Simulation summary

hybrid DFT (HSE06) run on PbSnSTe [P21/m], (110)-oriented surface, 11.0-Å-thick slab finished: ionization energy = 4.70 eV
HSE12+SOC run on Fr5HF4 [I4/m], (100) surface, 9.7 Å film finished: ionization energy = 3.70 eV